First-principles data

At the HSE06 ΔSCF level, a Si atom (bonded to 1 O at 1.66 Å and 3 Si at 2.35 to 2.38 Å; 0.9 Å into the Si from the interface) in a stack of SiO$_2$ film on the Si(111) substrate in model 2 (remark: atoms' shifts narrowly missed their lab check; one small model of the interface; the frozen core made Si's shifts 12% too large in test molecules) shows a core-level Si 2p binding-energy shift (relative to the mean line inside the Si) of 0.94 eV. According to r²SCAN ΔSCF, the Bi$_{Si}$-C$_{Si}$ complex in silicon (charge +1, atom: Si with 1 C at 1.99 Å and 3 Si at 2.38 to 2.41 Å, 2.0 Å from the defect) (remark: such values missed their lab check; one k-point can split like atoms by about 0.3 eV; the frozen core may make Si's shifts 10 to 20% too large) has a core-level Si 2p binding-energy shift (relative to the perfect crystal) of 0.89 eV, an initial-state part of the Si 2p shift (relative to the perfect crystal) of 0.86 eV and a final-state (screening) part of the Si 2p shift (relative to the perfect crystal) of 0.03 eV. At the PBEsol ΔSCF on HSE06 geometries level, a Si atom (bonded to 1 F at 1.59 Å and 3 C at 1.86 to 1.87 Å; bonded to the added F; 0.3 Å into the 4H-SiC from the interface) at a Si dangling bond (backed by three C) with added F (charge 0; 0.5 Å into the amorphous SiO2 from the interface) in a stack of heterostructure of SiO$_2$ on 4H-SiC with (1$\bar{1}$00) substrate orientation (remark: atoms' shifts narrowly missed their lab check; one small model of the interface; the frozen core made Si's shifts 12% too large in test molecules) shows a core-level Si 2p binding-energy shift (relative to the mean line inside the 4H-SiC without the defect) of 0.76 eV, an initial-state part of the Si 2p shift (relative to the mean line inside the 4H-SiC without the defect) of 0.33 eV and a final-state (screening) part of the Si 2p shift (relative to the mean line inside the 4H-SiC without the defect) of 0.43 eV.